{"compound": "rhombohedral PbTiF₆", "space_group": "R-3m", "method": "r2SCAN meta-GGA", "remark": "without LO-TO splitting", "maximum zone-center phonon frequency (no LO-TO splitting) [1/cm]": 625}
{"compound": "CaMg5Sb4", "space_group": "P-3m1", "method": "r²SCAN+rVV10", "remark": "without LO-TO splitting", "maximum zone-center phonon frequency (no LO-TO splitting) [1/cm]": 256}
{"compound": "tetragonal ordered TlBr₀.₇₅Cl₀.₂₅", "space_group": "P4/mmm", "method": "r²SCAN+rVV10", "remark": "without LO-TO splitting", "maximum zone-center phonon frequency (no LO-TO splitting) [1/cm]": 154}
{"compound": "monoclinic RbTlSb₂Te₄", "space_group": "C2", "method": "r²SCAN+rVV10", "remark": "without LO-TO splitting", "maximum zone-center phonon frequency (no LO-TO splitting) [1/cm]": 165}
{"compound": "orthorhombic K₂TiS₃", "space_group": "Cmcm", "method": "r2SCAN meta-GGA", "remark": "without LO-TO splitting", "maximum zone-center phonon frequency (no LO-TO splitting) [1/cm]": 477}
{"compound": "orthorhombic ordered Sr₀.₅Ca₀.₅ZrO₃", "space_group": "Pmn2₁", "method": "r2SCAN meta-GGA", "remark": "without LO-TO splitting", "maximum zone-center phonon frequency (no LO-TO splitting) [1/cm]": 778}
{"compound": "monoclinic LiMgF₃", "space_group": "P2₁/c", "method": "DFT (PBEsol)", "remark": "without LO-TO splitting", "maximum zone-center phonon frequency (no LO-TO splitting) [1/cm]": 596}
{"compound": "orthorhombic K₂Ta₂NiAs₄", "space_group": "C222", "method": "r²SCAN+rVV10", "remark": "without LO-TO splitting", "maximum zone-center phonon frequency (no LO-TO splitting) [1/cm]": 273}